Computed values

PBEsol predicts that HfAg5Sn2 (Pmm2) (+1% biaxial strain in the (100) plane) has a density of states within about 0.2 eV of the Fermi level of 0.423 states/eV per atom, an energy relative to the unstrained cell of 1.743 meV/atom and a mean in-plane stress, positive in tension of 1.459 GPa.
WC gives IrNi3Si4 (R3) a density of states within about 0.2 eV of the Fermi level of 0.268 states/eV per atom.
PBE+D3(BJ) predicts that CuO (P42/mmc) (-2.25% biaxial strain in the (001) plane, other dimensions held) has a density of states within about 0.2 eV of the Fermi level of 0.547 states/eV per atom and a mean Fermi velocity of 3.034 10⁵ m/s.
rSCAN predicts that BaAl2SnO6 (P4/mmm) has a density of states within about 0.2 eV of the Fermi level of 0.190 states/eV per atom.
LDA gives IrCoSi2 (Pmn21) (on the lattice of IrPtSi2) a density of states within about 0.2 eV of the Fermi level of 0.796 states/eV per atom.
PBEsol gives Ge2InSbTe5 (Cm) (on the lattice of Ge2BiSbTe5) a density of states within about 0.2 eV of the Fermi level of 0.177 states/eV per atom.
r2SCAN gives InB2Sb3 (Fmm2) (remark: doubtful) a density of states within about 0.2 eV of the Fermi level of 0.348 states/eV per atom.
PW91 predicts that RuCoSi4 (P4/mmm) (at 12 GPa) has a density of states within about 0.2 eV of the Fermi level of 0.384 states/eV per atom.
PBEsol gives TaVSe5 (I4mm) a density of states within about 0.2 eV of the Fermi level of 0.561 states/eV per atom, a spin polarisation near the Fermi level of 38.72 % and a largest spin moment on one atom of 0.945 μB.
r2SCAN predicts that HfSi (Cmmm) (on the lattice of TiSi) has a density of states within about 0.2 eV of the Fermi level of 0.297 states/eV per atom, a mean Fermi velocity of 7.294 10⁵ m/s, a shear modulus (Hill average) of 100.9 GPa, a Young's modulus (Hill average) of 267.0 GPa, a Poisson's ratio (Hill average) of 0.324 and a longitudinal speed of sound in a polycrystal of 5.703 km/s.
PBE gives In2Ag3Ge2 (C2/m) a density of states within about 0.2 eV of the Fermi level of 0.394 states/eV per atom.
PBEsol gives Cu3Se2 (Cmm2) (-1.2% biaxial strain in the (001) plane) a density of states within about 0.2 eV of the Fermi level of 0.819 states/eV per atom.